DFT results

Au3InBiSb in P21/m
functional: r2SCAN
average volume per atom: 24.3 Å³/atom

BaSeS in Cccm
functional: r²SCAN+rVV10
effective mass of holes in the b direction: 0.42 mₑ
effective mass of holes in the a direction: 1.1 mₑ
m_h* along c: 1.3 mₑ

Y₂Rh₆SiB in Fm3̄m
functional: r2SCAN
free-carrier plasma energy without interband screening: 2.78 eV
first (lowest) plasmon energy: 12.94 eV
solar absorptance at zero transmittance: 45 %
luminous transmittance T_lum for a 10 nm thin film: 15 %
mean imaginary dielectric constant ε₂ due to interband transitions at wavelengths of 800 to 2500 nm: 17

RaNpS3 in Pnma
functional: r²SCAN+rVV10
neptunium site moment: 2.89 μB